First-principles data

Fe3 Li2 O8 Te1 in P63mc, hexagonal
functional: PBEsol
magnetization M: 0.89 Bohr magnetons per atom

Al2 Co4 Nb1 Ti1 in P4/mmm, tetragonal
functional: revTPSS
magnetization M: 0.38 Bohr magnetons per atom